- In<sub>2</sub>NbRu<sub>8</sub>Sc<sub>5</sub> (P2/m, no. 10): DFT-r2SCAN density 8.685 g/cm³, mean distance to the nearest neighbour 2.706 Å, lattice constant a 7.776 Å, lattice constant b 4.519 Å, lattice constant c 7.836 Å, β of the conventional cell 109.7 °
- GaIn<sub>6</sub>Sb<sub>7</sub> (R3, no. 146): DFT-r2SCAN density 5.585 g/cm³, mean distance to the nearest neighbour 2.773 Å, lattice constant a 12.15 Å, lattice constant c 11.25 Å, mean distance from the Sb site to its 4 nearest neighbours 2.813 Å
- ClHfI<sub>3</sub> (P6<sub>3</sub>mc, no. 186): HSE06+D3 density 4.008 g/cm³, mean distance to the nearest neighbour 2.508 Å, mean distance from the Hf site to its first shell of neighbours 2.286 Å
- CuInPd<sub>2</sub> (P4/mmm, no. 123): DFT-r2SCAN density 10.65 g/cm³, mean distance to the nearest neighbour 2.747 Å, lattice constant a 4.056 Å, lattice constant c 3.707 Å, mean distance from the Cu site to its 12 nearest neighbours 2.787 Å
- Fe<sub>2</sub>GeSbZr<sub>2</sub> (I-42d, no. 122): DFT-r2SCAN density 7.155 g/cm³, mean distance to the nearest neighbour 2.606 Å, lattice constant a 6.106 Å, lattice constant c 12.16 Å, mean distance from the Fe site to its 8 nearest neighbours 2.641 Å
- ordered Sn<sub>0.25</sub>Ge<sub>0.75</sub>Te (R-3m, no. 166): DFT-PBEsol density 6.501 g/cm³, mean distance to the nearest neighbour 2.982 Å, lattice constant a 4.239 Å, lattice constant c 41.71 Å, mean distance from the Te site to its 6 nearest neighbours 3.003 Å
- MgC<sub>2</sub> (magnesium dicarbide) (I4/mmm, no. 139): DFT-PBEsol density 2.235 g/cm³, mean distance to the nearest neighbour 1.568 Å, lattice constant a 3.573 Å, lattice constant c 5.624 Å, mean distance from the Mg site to its 10 nearest neighbours 2.519 Å; vs measured: c = 5.03 Å (CaC2 type); MgC2 (tetragonal, ThC2 type): density 2.07 g/cm³ (X-ray)
- La<sub>4</sub>OSc<sub>2</sub> (I4/mmm, no. 139): DFT-r2SCAN density 5.069 g/cm³, mean distance to the nearest neighbour 2.797 Å, lattice constant a 5.034 Å, lattice constant c 17.10 Å, mean distance from the Sc site to its 9 nearest neighbours 3.538 Å
- AuCsTe<sub>3</sub>U (Cmcm, no. 63): DFT-PBEsol density 7.761 g/cm³, mean distance to the nearest neighbour 2.953 Å, lattice constant a 4.319 Å, lattice constant b 16.91 Å, lattice constant c 11.14 Å, mean distance from the Te site to its first shell of neighbours 2.917 Å
- CdZrN2 (I41/amd): DFT-PBEsol density 7.541 g/cm³, mean distance to the nearest neighbour 2.223 Å, lattice constant a 4.530 Å, lattice constant c 9.942 Å, mean distance from the Cd site to its 6 nearest neighbours 2.444 Å
- Y6Bi5S (C2/m): DFT-r2SCAN density 7.471 g/cm³, mean distance to the nearest neighbour 3.037 Å, lattice constant a 7.607 Å, lattice constant b 13.14 Å, lattice constant c 7.598 Å, β of the conventional cell 109.5 °
- Sn2PtS6 (P-3m1): r2SCAN+D3(BJ) density 5.369 g/cm³, mean distance to the nearest neighbour 2.506 Å, lattice constant a 3.617 Å, mean distance from the Sn site to its 6 nearest neighbours 2.558 Å
- Au5Pd (P4/mmm): DFT-r2SCAN density 17.68 g/cm³, mean distance to the nearest neighbour 2.857 Å, lattice constant a 2.925 Å, lattice constant c 11.98 Å, mean distance from the Au site to its 12 nearest neighbours 2.901 Å
- RhCo4Ni (P3m1): DFT-PBEsol density 9.915 g/cm³, mean distance to the nearest neighbour 2.448 Å, lattice constant a 2.527 Å, lattice constant c 12.03 Å, mean distance from the Rh site to its 12 nearest neighbours 2.548 Å
- AlIn<sub>2</sub>Sb<sub>4</sub>Y (I4/mmm, no. 139): DFT-r2SCAN density 6.183 g/cm³, mean distance to the nearest neighbour 2.929 Å, lattice constant a 6.100 Å, lattice constant c 12.02 Å, mean distance from the Sb site to its first shell of neighbours 3.000 Å
- NbRb<sub>2</sub>S<sub>4</sub>V (P-6m2, no. 187): DFT-PBEsol density 4.659 g/cm³, mean distance to the nearest neighbour 2.628 Å, lattice constant a 3.391 Å, lattice constant c 15.86 Å, mean distance from the Rb site to its 6 nearest neighbours 3.171 Å
- Cr6GaGe (Pm-3), +1.2% biaxial strain in the (001) plane: DFT-r2SCAN density 7.925 g/cm³, mean distance to the nearest neighbour 2.332 Å, shortest distance from Ge to its first shell of neighbours 2.534 Å, longest distance from Ge to its first shell of neighbours 2.563 Å, strain normal to the (001) plane -0.757 %
- NaHg2GaS4 (I-42m): DFT-PBEsol density 5.302 g/cm³, mean distance to the nearest neighbour 2.412 Å, lattice constant a 6.088 Å, lattice constant c 10.51 Å, mean distance from the Na site to its 4 nearest neighbours 2.703 Å
- Cd<sub>4</sub>MgS<sub>4</sub>Te (Imm2, no. 44): DFT-PBEsol density 4.663 g/cm³, mean distance to the nearest neighbour 2.539 Å, lattice constant a 4.224 Å, lattice constant b 4.224 Å, lattice constant c 29.13 Å, mean distance from the Mg site to its 4 nearest neighbours 2.462 Å
- C<sub>24</sub>H<sub>20</sub>ClNO<sub>2</sub>Te<sub>2</sub> (P-1, no. 2): rVV10 density 1.943 g/cm³, mean distance to the nearest neighbour 1.212 Å, lattice constant a 9.063 Å, lattice constant b 9.290 Å, lattice constant c 14.50 Å, mean distance from the Te site to its 2 nearest neighbours 2.137 Å
- Ag<sub>2</sub>S<sub>4</sub>SbSn (P2/m, no. 10): DFT-r2SCAN density 5.832 g/cm³, mean distance to the nearest neighbour 2.743 Å, lattice constant a 6.679 Å, lattice constant b 3.903 Å, lattice constant c 6.786 Å, β of the conventional cell 109.8 °
- ScRu2Co (P4/mmm): DFT-PBEsol density 9.254 g/cm³, mean distance to the nearest neighbour 2.670 Å, lattice constant a 3.777 Å, lattice constant c 3.850 Å, mean distance from the Ru site to its 12 nearest neighbours 2.688 Å
- Al<sub>3</sub>As<sub>4</sub>PSb<sub>2</sub> (Imm2, no. 44): DFT-r2SCAN density 4.142 g/cm³, mean distance to the nearest neighbour 2.507 Å, lattice constant a 4.061 Å, lattice constant b 4.127 Å, lattice constant c 31.34 Å, mean distance from the Sb site to its 4 nearest neighbours 2.784 Å
- BaO<sub>6</sub>OsSb (P312, no. 149): DFT-r2SCAN density 6.427 g/cm³, mean distance to the nearest neighbour 2.062 Å, lattice constant a 5.311 Å, lattice constant c 5.769 Å, mean distance from the Os site to its 6 nearest neighbours 1.980 Å
- B<sub>2</sub>GaN<sub>2</sub>P (Fmm2, no. 42): r2SCAN+rVV10 density 3.514 g/cm³, mean distance to the nearest neighbour 1.604 Å, lattice constant a 6.218 Å, lattice constant b 9.178 Å, lattice constant c 4.979 Å, mean distance from the P site to its 3 nearest neighbours 2.001 Å
- AlGa<sub>6</sub>Mg (P4/mmm, no. 123): DFT-r2SCAN density 5.587 g/cm³
- Cd<sub>2</sub>Pb<sub>2</sub>SeTe<sub>3</sub> (Fmm2, no. 42): DFT-HSE06 density 5.792 g/cm³, mean distance to the nearest neighbour 2.828 Å, lattice constant a 9.308 Å, lattice constant b 9.680 Å, lattice constant c 14.01 Å, mean distance from the Pb site to its 4 nearest neighbours 3.092 Å
- AlCa<sub>2</sub>NS<sub>2</sub> (Cmc2<sub>1</sub>, no. 36): DFT-HSE06 density 2.410 g/cm³, mean distance to the nearest neighbour 2.165 Å, lattice constant a 13.25 Å, lattice constant b 6.812 Å, lattice constant c 5.658 Å, mean distance from the Ca site to its first shell of neighbours 2.308 Å
- ordered Sr<sub>0.5</sub>Ca<sub>0.5</sub>P<sub>2</sub> (C2, no. 5): DFT-r2SCAN density 3.101 g/cm³, mean distance to the nearest neighbour 2.437 Å, lattice constant a 6.740 Å, lattice constant b 5.487 Å, lattice constant c 7.606 Å, β of the conventional cell 106.7 °
- O<sub>10</sub>Pb<sub>4</sub>Zr<sub>3</sub> (I4/mmm, no. 139): DFT-HSE06 density 8.310 g/cm³, mean distance to the nearest neighbour 2.209 Å, lattice constant a 4.149 Å, lattice constant c 29.31 Å, mean distance from the Pb site to its first shell of neighbours 2.884 Å
- AsCa<sub>2</sub>CdSb (Cmc2<sub>1</sub>, no. 36): DFT-PBEsol density 4.784 g/cm³, mean distance to the nearest neighbour 2.825 Å, lattice constant a 4.419 Å, lattice constant b 16.32 Å, lattice constant c 7.496 Å, mean distance from the Ca site to its first shell of neighbours 3.260 Å
- HgLi<sub>2</sub>Se<sub>4</sub>Si (Pmn2<sub>1</sub>, no. 31): DFT-r2SCAN density 4.796 g/cm³, mean distance to the nearest neighbour 2.384 Å, lattice constant a 8.065 Å, lattice constant b 7.118 Å, lattice constant c 6.736 Å, mean distance from the Li site to its 4 nearest neighbours 2.537 Å